[rev-vdW-DF2] the reaction SiF2I2* → SiF2I* + I* on Si-terminated NiSi2(111) (remark: this method missed its lab check): forward activation barrier from the adsorbed reactant = 0.26 eV, transition-state energy relative to the gas-phase reactant = -0.23 eV
[harmonic transition-state theory on rev-vdW-DF2] the reaction SiCl2* → SiCl* + Cl* on Rh(211) (remark: this method missed its lab check on barriers): log10 of the forward rate constant in s⁻¹ at 200 °C = 12.2, log10 of the forward rate constant in s⁻¹ at 300 °C = 12.2, log10 of the forward rate constant in s⁻¹ at 400 °C = 12.3, log10 of the reverse rate coefficient in s⁻¹ per surface site at 300 °C, for unit coverages of the reacting species = 1.8, log10 of the reaction probability per gas-surface collision at 300 °C = 0.0
[DFT-LDA] Pca21-phase HfO2 doped with 12.5% Al and 6.25% Ce (cation-site basis) and containing 3.12% compensating O vacancies (O-site basis), stress-free, one quasi-random Hf26Al4Ce2O62 cell (remark: not checked against measurements): unit-cell dimension a = 5.181 angstrom, cell length b = 4.937 angstrom, cell parameter c = 5.004 angstrom
[r2SCAN ΔSCF on r2SCAN+rVV10 geometries] silanol-terminated SiO2 (α-cristobalite, (101) face) with 4.9 single ≡Si–OH sites per nm², C atom (in C4H10AlO4; bonded to 3 H and O) of the adsorbed product of the step O-AlMe(OiPr)* + O3 → O-Al(OiPr)(OOOMe)* (earlier: AlMe2(OiPr) monomer binds at O-H and loses Me as CH4), coverage 0.61 per nm² (remark: its lab check passed, but had no case like this; the product may have lower forms): C 1s binding energy (referenced to the vacuum level of the adsorbate-free surface, calibrated to one measured line) = 292.63 eV
[LC-ωPBE-D3(BJ)/SMD//B3LYP-D4] aqueous scission of the tin–oxygen bond in Sn(OH)3-OSn(OH)3 (a molecular model for SnO2) by HF in the presence of H3O⁺, 3 further explicit waters, etchant at 1 mol/L, its parts already together, a path on which the metal first binds the new group (remark: this method missed its lab check; includes the metal's uptake of water; the metal may hold too few waters; forms with a further bridge, which can be much lower, were left out): free energy of the pre-reaction complex with respect to the isolated reactants at 25 °C = -91.1 kJ mol⁻¹, ΔG‡(TS1) vs. separated reactants (Sn–F formation, 25 °C) = -68.3 kJ mol⁻¹, Gibbs free energy of the intermediate (bond intact, new non-water ligand on the metal) relative to the separated reactants at 25 °C = -137.2 kJ mol⁻¹, Gibbs energy at 25 °C of the second transition state, where the tin–oxygen bond breaks, referenced to infinitely separated reactants = -92.0 kJ mol⁻¹, relative Gibbs energy of the post-reaction complex (25 °C, separated reactants as zero) = -106.3 kJ mol⁻¹
[rev-vdW-DF2 with HSE06 band edges] LiNbO3-type lithium tantalate, interstitial chlorine atom, with the pure elements as reservoirs (remark: a lower state may be missing; not checked against measurements): midgap formation energy = 3.79 eV, preferred defect charge q with the electron chemical potential at mid-gap = -1 e
[scalar-relativistic CCSD(T)] isolated neutral Mg–Nb atom pair, lowest electronic state found, relative to the separate atoms (remark: not checked against measurements): energy relative to the separated atoms at R = 2.6 Å = -0.390 eV
[DFT (PBEsol)] Ru2Si (Pnma), r2SCAN structure, axes b < a < c: resistivity–mean free path product for transport along a, constant-λ approximation = 15.3 ×10⁻¹⁶ Ω m², ρ₀λ product along b (constant mean free path approximation) = 9.33 ×10⁻¹⁶ Ω m², (ρ₀λ)_c, constant mean free path = 14.3 ×10⁻¹⁶ Ω m², ρλ (constant λ, from direction-averaged σ) = 12.4 ×10⁻¹⁶ Ω m²